amorphous InGaZnO4, Zn atom (bonded to 4 O; 3.83 Å from the defect) at an O vacancy (charge +2; the missing O was bonded to 2 In and 1 Ga; nearest metals Ga at 2.4 Å, In at 2.5 Å, In at 2.5 Å, Ga at 3.0 Å and Zn at 3.1 Å); DFT (r2SCAN) (remark: not checked against measurements; a learned potential made the glass; without the cell's charged background, about 0.2 eV higher per unit of positive charge; with the core hole its sign may differ); initial-state Zn 1s binding-energy shift (relative to its element's mean in the defect-free film): -0.32 eV; initial-state Zn 1s binding-energy shift (relative to the same atom without the defect): 0.18 eV
amorphous In-Zn oxide (In:Zn = 2:1), Zn atom (bonded to 4 O; 3.90 Å from the defect) at interstitial H (charge +1; as a hydroxyl; nearest metals In at 2.6 Å, In at 2.6 Å, Zn at 2.7 Å, Zn at 2.8 Å and Zn at 3.0 Å); DFT (r2SCAN) (remark: not checked against measurements; a learned potential made the glass; includes a lasting rearrangement of the glass; without the cell's charged background, about 0.2 eV higher per unit of positive charge; with the core hole its sign may differ); initial-state Zn 1s binding-energy shift (relative to its element's mean in the defect-free film): 0.14 eV; initial-state Zn 1s binding-energy shift (relative to the same atom without the defect): 0.07 eV